At the DFT (r2SCAN) level, FeTlNiO4 (space group Pnma) shows a computed gap between filled and empty bands at the mesh's k-points, which can be wider than the band gap (0 if under 0.1 eV) of 0.00 eV.
According to hybrid DFT (HSE06), a sheet of ZrS2 (+4% uniaxial strain along a shortest lattice vector, other dimensions held) has a computed band gap of 2.19 eV.
According to MACE-MPA-0 (machine-learned potential), Y2La4O9 (space group C2/m) (pressurized to 10 GPa) has a volume of 14.5 Å³/atom.
According to DFT (PBEsol), TaYCa2F12 (space group C222) has a density of 4.627 g/cm³, a mean distance to the nearest neighbour of 2.082 Å, a lattice constant a of 7.501 Å, a lattice constant b of 10.65 Å, a lattice constant c of 5.194 Å and a mean distance from the Ca site to its 10 nearest neighbours of 2.562 Å.
At the MACE-MPA-0 (machine-learned potential) level, Hf2P (space group P-62m) (+1.5% biaxial strain in the (0001) plane) shows an energy relative to the unstrained cell of 6.174 meV/atom and a mean in-plane stress, positive in tension of 3.574 GPa.
According to DFT (PBEsol), InPb (space group R-3m) has a bulk modulus of 40 GPa.
According to DFT (PBE), ZrW2TaSi4 (space group Pm) has a density of states within about 0.2 eV of the Fermi level of 0.616 states/eV per atom.
At the DFT (LDA) level, rock salt TiN (remark: without LO-TO splitting) shows a highest zone-center phonon frequency of 554 cm-1.